| Crystal | Symmetry | System | expt. | Method | Heat of formation [eV/atom] |
|---|---|---|---|---|---|
| hexagonal CuMo2S6Ta | P63/mcm | - | - | r2SCAN+rVV10 | -1.0 |
| hexagonal Br3NiTl | P63/mmc | - | - | r2SCAN+rVV10 | -0.8 |
| delafossite CuLaO2 | R-3m | - | - | hybrid DFT (HSE06) | -2.4 |
| rhombohedral Ag3K3P2 | R-3m | - | - | hybrid DFT (HSE06) | -0.4 |
| hexagonal AuBaTl | P-62m | - | - | DFT (PBE) | -0.6 |
| NaCaAs | Pnma | - | - | r2SCAN+rVV10 | -1.0 |
| trigonal BCuS2 | P3m1 | - | - | r2SCAN+rVV10 | -0.2 |
| orthorhombic LiN | Amm2 | spin polarization neglected | - | DFT (r2SCAN) | -0.4 |
| hexagonal AuGaHf | P-6m2 | - | - | DFT (r2SCAN) | -0.6 |
| orthorhombic BaPt | Cmcm | - | - | DFT (PBE) | -0.7 |
| triclinic Fe4KMnO9Rb | P-1 | - | - | r2SCAN+U | -1.8 |
| hexagonal F2Pb | P63/mmc | - | F2Pb (phase not stated): formation enthalpy = -664 kJ/mol (298 K) | DFT (PBE) | -2.2 |
| rhombohedral C6Sb2Se5Sr2 | R-3m | - | - | r2SCAN+rVV10 | -0.7 |
| trigonal AgF6KPt | P3m1 | - | - | DFT (r2SCAN) | -1.9 |
| Li3MgMn2N3 | Imm2 | - | - | r2SCAN+rVV10 | -0.6 |
| tetragonal CdGa2S4 | P-42m | - | - | HSEsol | -0.8 |